a single CH<sub>4</sub> molecule on freestanding graphene with a pore formed by removing one six-carbon ring and capping each of the 6 edge atoms with one H was studied in transition-state theory on HSE06-D3(BJ) on r²SCAN+rVV10 geometries (remark: not checked against measurements; rough, by a factor of ten or more; no tunnelling), where its log10 of the crossing frequency in s⁻¹ through a single pore from the gas at 1 bar, 25 °C equals -45.4 and its log10 of the crossing frequency in s⁻¹ through a single pore from the gas at 1 bar, 400 °C equals -17.5.